crystal; symmetry; system; method; result
YbPdCu4; F-43m; Ni substituting for Cu, 1 in 16; r2SCAN+rVV10; substitution energy 0.03 eV
(010) monoclinic ZnSnPSb surface; Cc, No. 9; 4.2 Å thick film; r²SCAN; ionization potential 5.12 eV
tetragonal Mg12RhIn3; P4/mmm, No. 123; -; PET-OMAD-S (machine-learned potential); "shear modulus (Hill average) 21.79 GPa; Young's modulus (Hill average) 55.96 GPa; elastic constant C11 68.21 GPa; elastic constant C12 29.92 GPa; elastic constant C13 32.98 GPa; elastic constant C33 60.56 GPa"
tetragonal TaRhAl2; P4/mmm, No. 123; -; PBEsol+DMFT; "largest lasting moment of a d shell in the paramagnet 0.028 μB; largest instantaneous moment of a d shell 1.109 μB"